Computed values

r2SCAN gives monoclinic B6N3As2Sb in Cm, no. 8 an average distance from the B site to the atoms in its nearest-neighbour shell of 1.714 Å.
r2SCAN gives La2V2B3 in C2/m an average distance from the B site to the atoms in its nearest-neighbour shell of 2.094 Å.
r2SCAN predicts that monoclinic GaB3NPAs2 in Cm, no. 8 has an average distance from the B site to the atoms in its nearest-neighbour shell of 1.642 Å.
r2SCAN predicts that monoclinic Ga3B2N4Sb in Cm, no. 8 has an average distance from the B site to the atoms in its nearest-neighbour shell of 1.675 Å.
r2SCAN predicts that triclinic Al3B3N3P2As in P1, no. 1 (remark: doubtful: the result may have an error that comes from the set-up or the analysis) has an average distance from the B site to the atoms in its nearest-neighbour shell of 1.732 Å.
r2SCAN gives B8N3As4Sb in P3m1 (remark: doubtful: the result may have an error that comes from the set-up or the analysis) an average distance from the B site to the atoms in its nearest-neighbour shell of 1.922 Å.
r2SCAN gives monoclinic B3AlN3Sb in Pm, no. 6 an average distance from the B site to the atoms in its nearest-neighbour shell of 1.548 Å.